Calculated properties

PBEsol predicts that the (11-20) surface of LuLaO2 (R-3m) (6.7 Å film) has a workfunction of 2.9 eV.
SCAN+rVV10 predicts that Rh3Ca2P (No. 166) has a density of states within about 0.4 eV of the Fermi energy of 0.470 states/eV per atom.
PBEsol predicts that SnZn4Ge3N8 (No. 1) has a mean atomic volume of 12 Å³ per atom.
HISS predicts that AgHS (Aem2) has a calculated band gap of 3.3 eV.
In experiments on Al (Fm-3m), the mean surface energy is 0.98 J/m² (solid-vapor surface). rSCAN gives fcc Al(001) (t_film = 6.0 Å) (remark: doubtful: it includes the strain energy of another functional's geometry) a surface energy σ of 1.1 J m⁻².
r2SCAN predicts that a (0001)-oriented film of Ru2Mo (~13 Å thick, outermost Ru replaced by Fe) has a density of states within about 0.2 eV of the Fermi energy of 1.220 states/eV per atom, a spin polarisation near the Fermi level of -53.65 % and a largest local magnetic moment (spin contribution) of 3.059 μ_B.
HSE06 predicts that Pb7S3Se4 (No. 12) has a lattice constant a of 7.448 Å, a cell length b of 4.301 Å and a lattice constant c of 24.73 Å.
r2SCAN+D3(BJ) predicts that Pt-site Rh (site 1 of 2) in Pt3TiTe8 (No. 164) (1 of 12 replaced) has a substitution energy of -0.3 eV.
r2SCAN+rVV10 gives Hf substituting for Bi in Bi4Si3O12 (I-43d) (1 in 8) a total spin magnetic moment of the cell of 1 μ_B and a largest local magnetic moment (spin contribution) of 0.060 μ_B.
evGW0@r2SCAN gives a neutral S vacancy defect (next to 3 Ga) in Ga2AgS3I (No. 1) (35-atom simulation cell) a calculated max. energy gap near EF of 2.051 eV and a calculated highest occupied to lowest unoccupied eigenvalue gap of 2.051 eV.
r2SCAN predicts that In4Sr2Ba3(10-11) (No. 164) (t_film = 9.2 Å) has a surface energy σ of 0.5 J m⁻².
LDA+SOC predicts that Mg-site Na in AlB2-type MgB2 (1 of 8 replaced) has a substitution energy of 1.7 eV.